Calculated properties

Calculations on the process H2O + GeH2F(SiH3) → GeH2F(OH) + SiH4 in the aqueous phase (undissociated molecules at 1 mol/L in pure water, no explicit solvent) with LC-ωPBE-D3(BJ)/SMD//B3LYP-D4 (remark: checked against only a few measurements) yield a Gibbs energy of reaction at 25 °C of -28.7 kJ/mol.